DFT results

SevenNet-0 (machine-learned potential) run on AgZnPO4 (I-4), -1.6% biaxial strain in the (001) plane finished: strain energy per atom = 1.271 meV atom⁻¹, ⟨σ_∥⟩ (tension positive) = -0.844 GPa
r2SCAN-L run on AgSrSi₃ (I4mm), -1.2% biaxial strain in the (110) plane finished: atomic volume = 20 Å³/atom